{"formula": "Nd2MgTiO6", "sg": "P21/c", "xc": "r²SCAN", "remark": "without LO-TO splitting", "highest optical phonon frequency at Γ [cm⁻¹]": 706}